| Compound | System | Theory | Remark | Transition level below conduction band (+1/0) [eV] | Transition level below conduction band (0/-1) [eV] | Transition level above valence band (+1/0) [eV] | Transition level above valence band (0/-1) [eV] |
|---|---|---|---|---|---|---|---|
| N_O in a-InGaZnO₄ (cooling rate 3 K/ps) | O site originally coordinated by Ga (1.87 Å), Zn (2.06 Å) and In (2.12 Å) | HISS | a learned potential made the glass; not checked against measurements, and a related check on crystals missed; a single hole may be bound too weakly; one site in one model | 1.51 | 1.50 | 1.89 | 1.89 |